First-principles data

Within r2SCAN, Hf2Ni4GaAl (P-3m1) is found to have a colour CIELAB (L*) of 71, a colour CIELAB (a*) of -1, a colour CIELAB (b*) of -3 and a colour CIELAB (C*) of 3. Within r2SCAN, AgYSe₂ (P3̄m1) is found to have a hole mass (in the ab plane) of 0.40 m_e and a hole mass (along c) of 0.66 m_e. AsS5F (P1) was studied in r²SCAN+rVV10, where its energy above hull equals 101 meV/atom, its cohesive energy equals 3.14 eV/atom and its density equals 2.65 g/cm³. Zn₂Ag₄Sr (I4/mmm) was studied in r2SCAN, where its permittivity at 633 nm (ε1) equals -17 and its permittivity at 633 nm (ε2) equals 14.